According to r²SCAN+D3(BJ), C₄H₆N₂S₄ in No. 2 (under 1 GPa) (remark: doubtful) has a me* of 3.02 m_0.